Simulation summary

compound, system, theory, remark, E_a from the adsorbed state [eV]
α-cristobalite SiO2(101) terminated by 4.9 non-geminal single silanol groups per nm², "reaction O-GaMe2* + O3 → O-GaMe(CH2-OOOH)* (oxidant's insertion; following O-H* + GaMe3 → O-GaMe2* + CH4; the grafted Ga is bonded to one O and one OH of the surface), surface cell area 1.63 nm²", r2SCAN+rVV10, not checked against measurements; an electron probably moves on adsorption; one determinant describes ozone poorly; the surface has already gained unpaired spins, 0.85